Computed values

## a-Ga-Zn-O (cation ratio Ga:Zn = 1:1), Ga atom (neighbours O at 1.86, 1.90 and 1.91 Å; H at 1.56 Å; nearest metal Ga at 2.93 Å; 1.56 Å from the defect) at an O vacancy holding one H (charge -1; as H on metal; the missing O was bonded to 1 Ga and 3 Zn; nearest metals Ga at 1.8 Å, Zn at 2.6 Å, Zn at 2.6 Å, Zn at 2.7 Å and Ga at 2.8 Å)
HSE06 on r2SCAN geometries results
remark: such values missed their lab check; a learned potential made the glass; metals trap two of the electrons; includes a lasting rearrangement of the glass; the sign means little, as η is near 1
C_Q(⁷¹Ga): 18.6 MHz
quadrupolar asymmetry: 0.94

## a-In-Ga-O (cation ratio In:Ga = 1:2), Ga atom (bonded to 5 O at 1.86 to 2.00 Å), no defects, quench #3
r2SCAN with semicore states results
remark: such values missed their lab check; a learned potential made the glass
C_Q(⁷¹Ga): 11.6 MHz

## amorphous Ga2O3, Ga atom (with a share of the trapped electrons; neighbours O at 1.83, 1.92 and 1.96 Å; nearest metal Ga at 2.51 Å; 1.61 Å from the defect) at an O vacancy (charge 0; the missing O was bonded to 3 Ga; nearest metals Ga at 1.6 Å, Ga at 1.6 Å, Ga at 2.7 Å, Ga at 3.1 Å and Ga at 3.6 Å)
DFT (r2SCAN) results
remark: such values missed their lab check; a learned potential made the glass
C_Q(⁷¹Ga): -27.8 MHz
quadrupolar asymmetry: 0.42

## a-InGaZnO (In:Ga:Zn = 5:1:3), Ga atom (bonded to 5 O; 2.37 Å from the defect) at interstitial H (charge -1; as H on metal; nearest metals Zn at 1.7 Å, Zn at 1.9 Å, In at 2.3 Å, Ga at 2.4 Å and Zn at 3.1 Å)
DFT (r2SCAN) results
remark: such values missed their lab check; a learned potential made the glass; usually not the lowest form at this charge
C_Q(⁷¹Ga): 21.1 MHz
quadrupolar asymmetry: 0.89

## low-density amorphous InGaZnO4 (5.53 g/cm³), Ga atom (bonded to 4 O; 3.72 Å from the defect) at an O vacancy with one H 2.7 Å away (charge -1; as H on metal; the missing O was bonded to 1 Ga and 2 Zn; the metals nearest to the vacant site are Ga at 1.4 Å, Zn at 1.8 Å, Ga at 2.9 Å, Zn at 3.4 Å and Ga at 3.7 Å)
LAK on r2SCAN geometries results
remark: such values missed their lab check; a learned potential made the glass; metals trap two of the electrons, and in HSE06 such forms are almost never as stable as charge +1
C_Q(⁷¹Ga): -13.8 MHz

## a-InGaZnO (In:Ga:Zn = 1:4:1), Ga atom (neighbours O at 1.77, 1.80 and 1.82 Å; nearest metal Zn at 3.12 Å; 2.39 Å from the defect) at an O vacancy (charge +2; the missing O was bonded to 1 In, 1 Ga and 1 Zn; nearest metals Ga at 2.4 Å, Zn at 2.6 Å, In at 2.6 Å, Ga at 2.8 Å and Ga at 2.9 Å)
HSE06 on r2SCAN geometries results
remark: such values missed their lab check; a learned potential made the glass
C_Q(⁷¹Ga): 64.6 MHz
quadrupolar asymmetry: 0.23

## a-In-Ga-O (cation ratio In:Ga = 1:1), Ga atom (bonded to 4 O at 1.83 to 1.91 Å), no defects, quench #5
r2SCAN with semicore states results
remark: such values missed their lab check; a learned potential made the glass
C_Q(⁷¹Ga): 16.9 MHz

## a-Ga-Zn-O (cation ratio Ga:Zn = 5:1), Ga atom (bonded to 5 O; to 4 O without the defect; 2.36 Å from the defect) at interstitial H (charge -1; as a hydroxyl; nearest metals Ga at 2.4 Å, Ga at 2.5 Å, Ga at 2.5 Å, Ga at 2.6 Å and Zn at 2.6 Å)
DFT (r2SCAN) results
remark: such values missed their lab check; a learned potential made the glass; metals trap two of the electrons; includes a lasting rearrangement of the glass
C_Q(⁷¹Ga): -22.2 MHz
quadrupolar asymmetry: 0.35

## amorphous In-Ga-Zn oxide (In:Ga:Zn = 1:1:2), Ga atom (with a share of the trapped electrons; neighbours O at 1.87, 1.93 and 1.93 Å; nearest metal Zn at 2.58 Å; 1.62 Å from the defect) at an O vacancy (charge 0; the missing O was bonded to 1 Ga and 2 Zn; nearest metals Zn at 1.6 Å, Ga at 1.6 Å, Zn at 2.1 Å, Zn at 3.3 Å and Ga at 3.3 Å)
HSE06 on r2SCAN geometries results
remark: such values missed their lab check; a learned potential made the glass; includes a lasting rearrangement of the glass
C_Q(⁷¹Ga): -21.4 MHz
quadrupolar asymmetry: 0.23

## a-In-Ga-O (cation ratio In:Ga = 1:5), Ga atom (with a share of the trapped electrons; neighbours O at 1.79, 1.91 and 2.03 Å; nearest metal Ga at 2.43 Å; 1.8 Å from the defect) at an O vacancy (charge 0; the missing O was bonded to 1 In and 2 Ga; nearest metals Ga at 1.3 Å, Ga at 1.8 Å, In at 2.4 Å, Ga at 3.3 Å and Ga at 3.6 Å)
HSE06 on r2SCAN geometries results
remark: such values missed their lab check; a learned potential made the glass
C_Q(⁷¹Ga): -37.0 MHz
quadrupolar asymmetry: 0.55

## amorphous Ga-Zn oxide (Ga:Zn = 2:1), Ga atom (with a share of the trapped electrons; neighbours O at 1.88, 1.88 and 1.89 Å; nearest metal Ga at 2.39 Å; 1.35 Å from the defect) at an O vacancy (charge 0; the missing O was bonded to 3 Ga; nearest metals Ga at 1.4 Å, Ga at 1.9 Å, Ga at 2.7 Å, Zn at 3.2 Å and Ga at 3.5 Å)
HSE06 on r2SCAN geometries results
remark: such values missed their lab check; a learned potential made the glass
C_Q(⁷¹Ga): -20.5 MHz
quadrupolar asymmetry: 0.41

## a-InGaZnO (In:Ga:Zn = 2:3:1), Ga atom (neighbours O at 1.78, 1.81 and 1.90 Å; H at 1.67 Å; nearest metal Ga at 3.09 Å; 1.67 Å from the defect) at an O vacancy holding one H (charge +1; as H on metal; the missing O was bonded to 2 In and 1 Ga; nearest metals Ga at 1.9 Å, In at 1.9 Å, In at 2.5 Å, Ga at 2.9 Å and Zn at 3.0 Å)
LAK on r2SCAN geometries results
remark: such values missed their lab check; a learned potential made the glass; the sign means little, as η is near 1
C_Q(⁷¹Ga): -25.2 MHz
quadrupolar asymmetry: 0.92

## a-InGaZnO (In:Ga:Zn = 1:3:2), Ga atom (bonded to 5 O; 3.81 Å from the defect) at interstitial H (charge -1; as a hydroxyl; nearest metals Zn at 2.4 Å, Ga at 2.4 Å, In at 2.7 Å, Zn at 2.8 Å and Zn at 2.8 Å)
HSE06 on r2SCAN geometries results
remark: such values missed their lab check; a learned potential made the glass; metals trap two of the electrons, and in HSE06 such forms are almost never as stable as charge +1; the sign means little, as η is near 1
C_Q(⁷¹Ga): -9.9 MHz

## a-Ga-Zn-O (cation ratio Ga:Zn = 1:5), Ga atom (bonded to 4 O; 3.60 Å from the defect) at an O vacancy (charge 0; the missing O was bonded to 2 Ga and 1 Zn; nearest metals Ga at 1.5 Å, Ga at 1.5 Å, Zn at 2.1 Å, Zn at 3.0 Å and Zn at 3.4 Å)
DFT (r2SCAN) results
remark: such values missed their lab check; a learned potential made the glass
C_Q(⁷¹Ga): 14.3 MHz
quadrupolar asymmetry: 0.40

## amorphous In-Ga oxide (In:Ga = 2:1), Ga atom (bonded to 5 O; 2.86 Å from the defect) at an O vacancy (charge 0; the missing O was bonded to 2 In and 2 Ga; nearest metals In at 1.7 Å, Ga at 1.7 Å, In at 2.1 Å, Ga at 2.9 Å and Ga at 3.6 Å)
HSE06 on r2SCAN geometries results
remark: such values missed their lab check; a learned potential made the glass; includes a lasting rearrangement of the glass
C_Q(⁷¹Ga): -21.4 MHz

## a-In-Ga-O (cation ratio In:Ga = 3:1), Ga atom (bonded to 4 O; 3.82 Å from the defect) at an O vacancy (charge +2; the missing O was bonded to 3 In; nearest metals In at 2.2 Å, In at 2.3 Å, In at 2.4 Å, Ga at 3.6 Å and Ga at 3.8 Å)
LAK on r2SCAN geometries results
remark: such values missed their lab check; a learned potential made the glass; includes a lasting rearrangement of the glass
C_Q(⁷¹Ga): -15.1 MHz

## amorphous Ga-Zn oxide (Ga:Zn = 1:2), Ga atom (neighbours O at 1.84, 1.86 and 1.89 Å; H at 1.56 Å; nearest metal Zn at 2.77 Å; 1.56 Å from the defect) at an O vacancy with one H 3.8 Å away (charge -1; as H on metal; the missing O was bonded to 2 Ga and 1 Zn; the metals nearest to the vacant site are Zn at 1.7 Å, Ga at 1.8 Å, Zn at 2.1 Å, Zn at 2.4 Å and Zn at 2.8 Å)
LAK on r2SCAN geometries results
remark: such values missed their lab check; a learned potential made the glass; metals trap two of the electrons, and in HSE06 such forms are almost never as stable as charge +1; the sign means little, as η is near 1
C_Q(⁷¹Ga): 25.0 MHz
quadrupolar asymmetry: 0.89

## a-InGaZnO (In:Ga:Zn = 1:2:1), Ga atom (bonded to 5 O; to 4 O without the defect; 2.34 Å from the defect) at interstitial H (charge -1; as a hydroxyl; nearest metals Ga at 2.3 Å, Ga at 2.3 Å, Zn at 2.8 Å, Zn at 3.0 Å and In at 3.0 Å)
HSE06 on r2SCAN geometries results
remark: such values missed their lab check; a learned potential made the glass; metals trap two of the electrons, and in HSE06 such forms are almost never as stable as charge +1; includes a lasting rearrangement of the glass
C_Q(⁷¹Ga): 17.6 MHz

## a-InGaZnO (In:Ga:Zn = 4:1:1), Ga atom (neighbours O at 1.86, 1.88 and 1.94 Å; H at 1.55 Å; nearest metal In at 3.01 Å; 1.55 Å from the defect) at an O vacancy holding one H (charge -1; as H on metal; the missing O was bonded to 1 In and 2 Ga; nearest metals Ga at 1.6 Å, In at 1.7 Å, Ga at 2.1 Å, In at 3.5 Å and In at 3.6 Å)
LAK on r2SCAN geometries results
remark: such values missed their lab check; a learned potential made the glass; it may ionize in a larger cell; metals trap two of the electrons, and in HSE06 such forms are almost never as stable as charge +1
C_Q(⁷¹Ga): -29.9 MHz
quadrupolar asymmetry: 0.83

## a-InGaZnO (In:Ga:Zn = 2:1:3), Ga atom (bonded to 4 O at 1.82 to 1.92 Å), no defects, quench #7
r2SCAN with semicore states results
remark: such values missed their lab check; a learned potential made the glass
C_Q(⁷¹Ga): 22.9 MHz

## a-InGaZnO (In:Ga:Zn = 3:2:1), Ga atom (bonded to 4 O; 3.88 Å from the defect) at an O vacancy (charge +2; the missing O was bonded to 1 In, 1 Ga and 1 Zn; nearest metals In at 2.2 Å, Ga at 2.5 Å, Zn at 2.7 Å, Zn at 2.7 Å and In at 3.5 Å)
LAK on r2SCAN geometries results
remark: such values missed their lab check; a learned potential made the glass
C_Q(⁷¹Ga): -10.9 MHz

## a-InGaZnO (In:Ga:Zn = 1:1:4), Ga atom (neighbours O at 1.84, 1.85 and 1.87 Å; H at 1.64 Å; nearest metal Zn at 2.98 Å; 1.64 Å from the defect) at an O vacancy holding one H (charge +1; as H on metal; the missing O was bonded to 1 In, 1 Ga and 2 Zn; nearest metals Ga at 1.8 Å, Zn at 2.0 Å, In at 2.5 Å, Zn at 2.6 Å and Ga at 3.2 Å)
HSE06 on r2SCAN geometries results
remark: such values missed their lab check; a learned potential made the glass; the sign means little, as η is near 1
C_Q(⁷¹Ga): -6.4 MHz
quadrupolar asymmetry: 0.85